Formula; Space group; Functional; Magnetic moment [μB per atom]
TiVMn2; P4/mmm; r²SCAN; 0.3
tetragonal Ba5Pd2Bi; I4/mcm; r²SCAN; 0.0
Pd12Te; P-1; r²SCAN; 0.2
monoclinic Sr6AlIr2O12; C2/m; r²SCAN; 0.1
monoclinic RbAgPu2Br8; P2/m; r2SCAN+rVV10; 0.0
Li3Mn2PaSe6; C2/m; r²SCAN; 0.0
tetragonal ordered Hf1.5Ti0.5Rh; P4/mmm; r²SCAN; 0.0
hexagonal Zr4Zn3; P6/mmm; r²SCAN; 0.0
tetragonal Sc6MgZr; P4/mmm; r²SCAN; 0.0
monoclinic CoRh2Ge4; C2/m; r²SCAN; 0.0
cubic Ti3V; Fm-3m; r²SCAN; 0.1
LaCoZn; C2/m; r²SCAN; 0.0
orthorhombic CsGdMnTe3; Cmcm; r2SCAN+rVV10; 0.0
monoclinic Cs2Y2UTe6; C2/m; r2SCAN+rVV10; 0.0
hexagonal Zr3Mn2In3; P-62m; r²SCAN; 0.5
orthorhombic La6Co2Ge; Immm; r²SCAN; 0.0